Simulation summary

monoclinic Cu2AgZn8 in C2/m, #12 by r²SCAN => hyperbolic spectral bandwidth Δ(ħω) 0.00 eV, mean interband ε″ (800–2500 nm) 29
MgHg2 in I4/mmm by r²SCAN => hyperbolic spectral bandwidth Δ(ħω) 0.00 eV, mean interband ε″ (800–2500 nm) 47